Calculations on the second transition state in the aqueous cleavage of the Si-N bond of Si(NH2)(OH)2-NHSiH3 (a cluster model of silicon nitride) by F⁻ with NH4⁺ (3 further explicit waters, etchant at 1 mol/L, its parts already together, associative path; at this point: H transfer) with B3LYP-D4/C-PCM yield a length of the Si–N bond to the leaving group of 1.882 angstrom and an imaginary frequency magnitude of 1118 cm^-1.

With B3LYP-D4/C-PCM, we obtain for the fourth intermediate in the aqueous cleavage of the Si-N bond of SiF2-NH in the ring SiF2NH(SiH2NH)3 (a cluster model of silicon nitride) by water (helped by H3PO4) (3 further explicit waters, etchant at 1 mol/L, associative path; at this point: adduct) a length of the Si–N bond to the leaving group of 1.916 angstrom.

With B3LYP-D4/C-PCM, we obtain for the transition state in the aqueous cleavage of the Si-N bond of Si(CH3)3-NHSiH3 (a cluster model of SiCN) by HF with H3PO4 (3 further explicit waters, etchant at 1 mol/L, its parts already together, direct path with no adduct; at this point: Si-F forms, Si-N breaks and H transfer) a length of the Si–N bond to the leaving group of 1.941 angstrom, an imaginary frequency magnitude of 67 cm^-1, a length of the forming Si–F bond of 2.598 angstrom and an angle between the forming bond and the leaving-group bond of 178 degrees.

Calculations on the fourth intermediate in the aqueous cleavage of the Si-N bond of Si(CH3)(NH2)2-NHSiH3 (a cluster model of SiCN) by HF2⁻ with NH4⁺ (3 further explicit waters, etchant at 1 mol/L, its parts already together, associative path; at this point: adduct) with B3LYP-D4/C-PCM yield a length of the Si–N bond to the leaving group of 1.975 angstrom.

Calculations on the second intermediate in the aqueous cleavage of the Si-N bond of Si(NHSiH3)2(NH2)-NH2 (a cluster model of silicon nitride) by F⁻ with NH4⁺ (3 further explicit waters, etchant at 1 mol/L, its parts already together, associative path; at this point: adduct) with B3LYP-D4/C-PCM yield a length of the Si–N bond to the leaving group of 1.995 angstrom, a length of the new Si-F bond of 1.739 angstrom and an angle of the new bond relative to the bond to the leaving group of 179 degrees.

With B3LYP-D4/C-PCM, we obtain for the third transition state in the aqueous cleavage of the Si-N bond of Si(NH2)F2-NHSiH3 (a cluster model of silicon nitride) by F⁻ with NH4⁺ (3 further explicit waters, etchant at 1 mol/L, its parts already together, associative path; at this point: Si-O forms and H transfer) a length of the Si–N bond to the leaving group of 1.729 angstrom, an imaginary frequency magnitude of 64 cm^-1, a length of the forming Si–O bond of 2.720 angstrom and an angle between the forming bond and the leaving-group bond of 80 degrees.

Calculations on transition state 2 of the Si(CH3)2(NH2)-NHSiH3 + H2PO4⁻ reaction in aqueous solution (Si–N scission, cluster model of SiCN) (3 further explicit waters, etchant at 1 mol/L, associative path; at this point: H transfer) with B3LYP-D4/C-PCM yield a length of the Si–N bond to the leaving group of 1.914 angstrom and an imaginary frequency magnitude of 609 cm^-1.

With B3LYP-D4/C-PCM, we obtain for the first transition state in the aqueous cleavage of the Si-N bond of Si(NH2)2(OH)-NH2 (a cluster model of silicon nitride) by F⁻ with NH4⁺ (3 further explicit waters, etchant at 1 mol/L, its parts already together, associative path; at this point: Si-F forms) a length of the Si–N bond to the leaving group of 1.872 angstrom, an imaginary frequency magnitude of 141 cm^-1, a length of the forming Si–F bond of 2.312 angstrom and an angle between the forming bond and the leaving-group bond of 76 degrees.